{"formula": "VCoPtPd(1 0 0) slab", "sg": "I-4m2, no. 119", "case": "t_film = 9.3 Å", "xc": "optB86b-vdW", "density of states within about 0.2 eV of the Fermi level [states/eV per atom]": 1.300, "spin polarisation near the Fermi level [%]": -2.67, "largest spin moment on one atom [μB]": 0.981}
{"formula": "Ti2ZnAl", "sg": "P4/mmm", "xc": "PBEsol", "elastic Debye temperature [K]": 450.1}
{"formula": "MgLaZnIn2", "sg": "I-4m2", "case": "(100) surface, 9.0 Å film", "xc": "HSE06", "density of states within about 0.2 eV of the Fermi level [states/eV per atom]": 0.529}
{"formula": "CaGa4O7", "sg": "C2/c, no. 15", "case": "titanium replacing gallium (site 2 of 2), 1/8 substitution", "xc": "r2SCAN+D3(BJ)", "remark": "doubtful: it includes the strain energy of another functional's geometry", "substitution energy [eV]": -1.73}
{"formula": "GaAl4P4As", "sg": "Cm", "xc": "r2SCAN", "calculated smallest direct gap [eV]": 2.202}
{"formula": "Sc5Si2Bi", "sg": "Fmmm, no. 69", "xc": "r2SCAN+D3(BJ)", "density of states within about 0.4 eV of the Fermi level [states/eV per atom]": 1.069}
{"formula": "ScPd9Ag2", "sg": "P4/mmm, no. 123", "case": "neutral scandium-on-palladium antisite (site 3 of 4), supercell size: 24 atoms", "xc": "HSE06", "density of states within about 0.4 eV of the Fermi level [states/eV per atom]": 0.404}
{"formula": "H2P2ZrO6", "sg": "P-3", "case": "sheet, 2 layers", "xc": "rVV10", "cleavage energy [J/m²]": 0.32}
{"formula": "MgZn2WO6", "sg": "R3, no. 146", "case": "neutral hydrogen in an interstitial position, supercell size: 40 atoms", "xc": "PBEsol", "remark": "doubtful: the moment doesn't fit the electron count, so bands are partly filled on this k-mesh", "net spin moment of the cell [μB]": 0.852, "largest spin moment on one atom [μB]": 0.172}
{"formula": "RhAg7", "sg": "Fm-3m, no. 225", "case": "neutral silver-on-rhodium antisite, supercell size: 32 atoms", "xc": "r2SCAN", "density of states within about 0.4 eV of the Fermi level [states/eV per atom]": 0.326}
{"formula": "CaBi2O6(11-20) slab", "sg": "P-31m, no. 162", "case": "t_film = 5.5 Å", "xc": "SCAN+rVV10", "electron affinity [eV]": 6.25}
{"formula": "Ti4TaRu", "sg": "C2/m", "xc": "vdW-DF3-opt1", "remark": "doubtful: it includes the strain energy of another functional's geometry", "formation energy [eV per atom]": -0.25}
{"formula": "Mg2CdHg4Te7", "sg": "Cm", "case": "neutral Te vacancy (site 7 of 7), 42-atom cell, from the pure elements", "xc": "WC", "remark": "doubtful: it includes the strain energy of another functional's geometry", "formation energy [eV]": 3.52}
{"formula": "In5AlAs2P2Sb2", "sg": "Pm, no. 6", "xc": "PBEsol", "volume [Å³ per atom]": 28.4}
{"formula": "stibnite antimony trisulfide", "case": "vanadium replacing antimony (3-fold site), 1/16 substitution", "xc": "rVV10", "net spin moment of the cell [μB]": 2, "largest spin moment on one atom [μB]": 1.755}
{"formula": "Zr3NiCu2Al3", "sg": "P31m, no. 157", "case": "silver replacing copper, 1/6 substitution", "xc": "LDA", "density of states within about 0.4 eV of the Fermi level [states/eV per atom]": 0.606}
{"formula": "SrZrGe2O7", "sg": "C2, no. 5", "case": "gallium replacing germanium, 1/6 substitution", "xc": "HSE06", "lattice constant a [Å]": 7.197, "lattice constant b [Å]": 8.999, "lattice constant c [Å]": 4.879, "mean distance from the doped site to its 4 nearest neighbours [Å]": 1.838, "change in volume per atom [%]": 1.293}
{"formula": "Ta2NbV3N6", "sg": "P-6, no. 174", "case": "neutral vanadium monovacancy (3-fold site), supercell size: 36 atoms", "xc": "r2SCAN", "mean outward shift of the defect site's first shell of neighbours [Å]": 0.064, "largest shift of a host atom [Å]": 0.137}
{"formula": "Ti2SnPtS8", "sg": "P3m1, no. 156", "case": "neutral titanium monovacancy (site 2 of 2), supercell size: 36 atoms", "xc": "r2SCAN", "calculated widest gap near the Fermi level [eV]": 0.424, "calculated gap between filled and empty levels [eV]": 0.424}
{"formula": "SrTaIr2Al", "sg": "I-4m2, no. 119", "case": "silicon replacing aluminum, 1/5 substitution", "xc": "LDA", "density of states within about 0.4 eV of the Fermi level [states/eV per atom]": 0.753}
{"formula": "Al3InAsSb3", "sg": "Cm, no. 8", "xc": "PBEsol", "bulk modulus [GPa]": 55}
{"formula": "Sc2InN", "sg": "Cmcm", "case": "(001) surface, 6.7 Å film", "xc": "r2SCAN+D3(BJ)-ATM", "surface energy [J/m²]": 1.25}
{"formula": "TiNb(1 1 0) slab", "sg": "P4/nmm, no. 129", "case": "t_film = 9.2 Å", "xc": "r2SCAN", "work function [eV]": 4.58}
{"formula": "TaMoCo4Pt2", "sg": "Amm2", "case": "neutral Ta-on-Pt antisite (site 1 of 2), 32-atom cell, from the pure elements", "xc": "PBEsol", "formation energy [eV]": 1.41}
{"formula": "PtAg2Cu3", "sg": "R3m", "case": "(11-20) surface, 4.1 Å film", "xc": "PBEsol", "surface energy [J/m²]": 1.64}
{"formula": "InGa2BNP3", "sg": "P1, no. 1", "xc": "PBEsol", "bulk modulus [GPa]": 108}
{"formula": "Mg3RuZn8", "sg": "P3m1", "case": "Cu substituting for Mg (next to 1 Mg, 3 Ru and 12 Zn), 1 in 9", "xc": "r2SCAN", "lattice constant a [Å]": 5.036, "lattice constant c [Å]": 8.087, "mean distance from the doped site to its 16 nearest neighbours [Å]": 2.917, "change in volume per atom [%]": -1.035}
{"formula": "ScTaCr4", "sg": "F-43m, no. 216", "xc": "PBEsol", "formation energy [eV per atom]": -0.03}
{"formula": "Sb2OSSe", "sg": "C2/m, no. 12", "case": "2D form, 1L", "xc": "r2SCAN+D3(BJ)-ATM", "cleavage energy [J/m²]": 0.36}
{"formula": "MnGa12", "sg": "Im-3", "xc": "HSE06", "density of states within about 0.4 eV of the Fermi level [states/eV per atom]": 0.330, "spin polarisation near the Fermi level [%]": -7.00, "largest spin moment on one atom [μB]": 3.664}
{"formula": "NbNiTe5", "sg": "Cmcm, no. 63", "case": "2D form, 1L", "xc": "HSE06+D3(BJ)", "calculated band gap [eV]": 0.00}
{"formula": "Cu4Mg2SiGeSe4S4", "sg": "Amm2, no. 38", "xc": "PET-OMAD-S+D3(BJ) (machine-learned potential)", "bulk modulus [GPa]": 77}